Simulation summary

a mean-field microkinetic model on RPBE//rev-vdW-DF2 (worse than guessing on published processes) predicts that thermal ALD of Ru on Ru(10-15) from Ru(C6H6)(chd), then N2H4 (doses: 10 Pa for 2 s then 100 Pa for 10 s, with 5 s purges, chd: 1,3-cyclohexadiene) (remark: this model missed its lab check; every site acts as a step edge in the model; the precursor already loosens a ligand as it lands; the model has no sink for the precursor's carbon, so any that stays limits growth; self-limited growth; not yet steady) has a net Ru growth per cycle (200 °C) of 0.53 atoms/nm².